Calculated properties

At the r2SCAN+rVV10 level, a reconstructed α-cristobalite SiO2(101) with NH2, after adsorbing 1.2 HCl per nm² (surface area of 1.63 nm² per cell) (remark: the surface is metastable, as it has a lower form) shows a q_Si from Bader analysis before modification, averaged over surface Si that will bond to 1 added Cl of 3.33 e, a mean net atomic charge (Bader) after modification, surface Si with 1 added Cl neighbors of 3.30 e, an initial mean bond distance to back-bonded O neighbors, intact bonds, for surface Si that takes up 1 added Cl of 1.621 angstrom and a mean Si–O back-bond length after modification, intact back bonds of surface Si bonded to 1 added Cl of 1.604 angstrom.

According to r2SCAN+rVV10, an N atom (in C8H25N4Zr; bonded to H, 2 C and Zr) of reacted Zr(NMe2)4 (turned into C8H25N4Zr (with H from the slab, on O)) on (0001)-oriented β-Si3N4 with surface concentrations of 6.0 × 10¹⁴ OH/cm² and 6.0 × 10¹⁴ NH/cm² (θ = 0.67 nm⁻²) (remark: the surface is metastable, as it has a lower form; other products may be lower) has a N-H bond distance of 1.02 angstrom, a N-C bond distance of 1.48 angstrom, a N-Zr bond distance of 2.38 angstrom and a perpendicular height above the outermost heavy atom of the adsorbate-free substrate of 1.8 angstrom.

According to r2SCAN ΔSCF, a Ti atom (bonded to 2 C at 2.08 to 2.09 Å, 1 O at 2.08 Å and 2 Al at 2.86 to 2.91 Å; bonded to the added O; 2.1 Å into the electrode from the electrode's other outer plane) at interstitial O (4.0 Å into the electrode from the electrode's outer plane) in a stack of a-HfO2 between two Ti3AlC(001) contacts (remark: atoms' shifts narrowly missed their lab check; one small model of the interface; the stack's own moments are left out) has a Ti 2p core-level shift relative to the same atom in the defect-free structure of 0.22 eV.

According to r2SCAN, a Zn atom (with a share of the trapped electrons; neighbours O at 1.91 and 1.97 Å; nearest metal Ga at 2.41 Å; 2.61 Å from the defect) at interstitial H (charge -1; as a hydroxyl; nearest metals Zn at 2.4 Å, Ga at 2.5 Å, Ga at 2.6 Å, Zn at 2.6 Å and Ga at 2.9 Å) in amorphous ternary oxide containing gallium and zinc in a mole ratio of 1 to 1 (remark: not checked against measurements; a learned potential made the glass; metals trap two of the electrons; without the cell's charged background, about 0.2 eV higher per unit of positive charge; with the core hole its sign may differ) has an initial-state Zn 1s binding energy relative to the average for zinc in the defect-free film of 0.73 eV and an initial-state Zn 1s core-level shift (CLS) from the same atom's binding energy in the pristine structure of 1.05 eV.